First-principles data

[HISS] an N vacancy with added OH near the interface of Si3N4 on Si(001), 0.1 Å into the Si from interface 1 (remark: one site in one model; the passivant doesn't stay bonded at the defect; not checked against measurements): passivation reaction energy (negative if exothermic) exchanging atoms with O2 molecules and H2 molecules (Fermi level at mid-gap of Si) = -6.79 eV, passivation reaction energy (negative if exothermic) from H2O, releasing 1/2 H2 (Fermi level at mid-gap of Si) = -4.03 eV
[DFT-r2SCAN] Ge dangling bond (backed by two Si and one Ge) with added OH near the interface of SiO2 on relaxed Si0.5Ge0.5(001), 0.9 Å into the Si0.5Ge0.5 from interface 1 (remark: one site in one model; the site was built around H, so may be tight; a lower structure may be missing; not checked against measurements): passivation reaction energy (negative if exothermic) exchanging atoms with O2 molecules and H2 molecules (Fermi level at mid-gap of Si0.5Ge0.5) = -3.33 eV, passivation reaction energy (negative if exothermic) from H2O, releasing 1/2 H2 (Fermi level at mid-gap of Si0.5Ge0.5) = -0.84 eV
[DFT-HSE06] Ge dangling bond (backed by three Ge) with added OH near the GeO2/Ge(001) interface, 0.8 Å into the Ge from interface 1 (remark: one site in one model; the site was built around H, so may be tight; a lower structure may be missing; not checked against measurements): passivation reaction energy (negative if exothermic) exchanging atoms with O2 molecules and H2 molecules (Fermi level at mid-gap of Ge) = -2.77 eV, passivation reaction energy (negative if exothermic) from H2O, releasing 1/2 H2 (Fermi level at mid-gap of Ge) = -0.16 eV